Formula & Symmetry & Case & Theory & Remark & Result \\
\hline
Li2TaNbO6 & R3 & - & LDA & - & hole mass (harmonic mean over directions) 4.292 m_e \\
LaHO2 & P21/m & -4.5% biaxial strain in the (001) plane & PBE+D3 & - & hole mass (harmonic mean over directions) 3.040 m_e \\
ZrTiO4 & Cmmm & - & vdW-DF-C09 & - & hole mass (harmonic mean over directions) 1.849 m_e \\
Sc3YB2N6 & Cm & - & LDA & - & hole mass (harmonic mean over directions) 1.483 m_e \\
SnGeSi2O8 & Pmmm & +2.4% uniaxial strain along [010] & LDA & - & hole mass (harmonic mean over directions) 1.460 m_e \\
La2ScAlO6 & P4/mmm & - & PBE & doubtful & hole mass (harmonic mean over directions) 1.175 m_e \\
ScGa2PO7 & Cm & -0.75% uniaxial strain along [010] & LDA & doubtful & hole mass (harmonic mean over directions) 5.896 m_e \\
HfSn2S3Se3 & Cm & - & r2SCAN+rVV10 & - & hole mass (harmonic mean over directions) 0.507 m_e \\
Zn2SnGeO6 & R3 & -1.5% uniaxial strain along [0001] & PBEsol & doubtful & hole mass (harmonic mean over directions) 3.118 m_e \\
Mg3CdZn2Se6 & P3m1 & - & PBEsol & - & hole mass (harmonic mean over directions) 0.427 m_e \\
rock-salt KF & - & at 2.5 GPa & PBE & doubtful & hole mass (harmonic mean over directions) 2.569 m_e \\
MgZnO2 & C2/m & +1.5% biaxial strain in the (001) plane & PBEsol & - & hole mass (harmonic mean over directions) 1.610 m_e; energy relative to the unstrained cell 3.901 meV/atom; mean in-plane stress, positive in tension 4.237 GPa \\
In2AlPAs2 & Cm & at 2 GPa & MS2 & - & hole mass (harmonic mean over directions) 0.174 m_e \\
Ca2ZnMoO6 & I4/m & - & r²SCAN & doubtful & hole mass (harmonic mean over directions) 0.723 m_e \\
SiO2 & Fddd & - & PBE+D3 & - & hole mass (harmonic mean over directions) 2.320 m_e \\
GaAl3B2As6 & Cm & -1.5% biaxial strain in the (001) plane, other dimensions held & LDA & - & hole mass (harmonic mean over directions) 0.218 m_e \\
Pb2ZrTiO6 & Pmm2 & - & PBE & doubtful & hole mass (harmonic mean over directions) 0.579 m_e \\
Y6ScAlN8 & C2/m & - & revPBE & doubtful: the gap is so narrow that the bands may be inverted & hole mass (harmonic mean over directions) 0.397 m_e \\
Al4TeSeS2 & P3m1 & +3% uniaxial strain along [11-20], other dimensions held & LDA & - & hole mass (harmonic mean over directions) 0.303 m_e \\
TlBiBr4 & Cmmm & - & PBE & - & hole mass (harmonic mean over directions) 0.513 m_e \\
InScN2 & I-42d & - & PBE & - & hole mass (harmonic mean over directions) 1.657 m_e \\
Hf2Zr2SnS10 & P-3m1 & +0.75% biaxial strain in the (0001) plane & PBEsol & - & hole mass (harmonic mean over directions) 0.644 m_e \\
BaZrO3 & I4/mcm & - & PBEsol & doubtful & hole mass (harmonic mean over directions) 1.218 m_e \\
Li6CoO4 & P42/nmc & - & PBEsol+U & - & hole mass (harmonic mean over directions) 2.870 m_e; largest spin moment on one atom 2.591 μB \\
Sn3GeSi2N8 & Pm & - & revPBE+D3(BJ) & doubtful & hole mass (harmonic mean over directions) 1.958 m_e \\
SnGeO3 & R32 & - & PBE & - & hole mass (harmonic mean over directions) 0.528 m_e; shear modulus (Hill average) 30.32 GPa; Young's modulus (Hill average) 84.63 GPa; elastic constant C11 205.5 GPa; elastic constant C12 121.2 GPa \\
cubic AlF3 & - & -1% biaxial strain in the (001) plane & LDA & doubtful & hole mass (harmonic mean over directions) 2.136 m_e \\
W3MoS7Se & P3m1 & -1% uniaxial strain along [1-100] & GFN1-xTB (tight binding) & - & hole mass (harmonic mean over directions) 0.778 m_e; energy relative to the unstrained cell 1.003 meV/atom; uniaxial stress, positive in tension -1.866 GPa \\
InNO4 & P3_221 & -3% uniaxial strain along [11-20], other dimensions held & PBE & doubtful & hole mass (harmonic mean over directions) 6.830 m_e \\
InGa7P5As3 & Cm & -1% uniaxial strain along [010] & PBE & - & hole mass (harmonic mean over directions) 0.129 m_e; energy relative to the unstrained cell 0.877 meV/atom; uniaxial stress, positive in tension -1.160 GPa \\
Mg4S3Te & Pm & - & r²SCAN & doubtful & hole mass (harmonic mean over directions) 0.681 m_e \\
HfSiC2 & P3m1 & - & PBEsol & - & hole mass (harmonic mean over directions) 0.927 m_e \\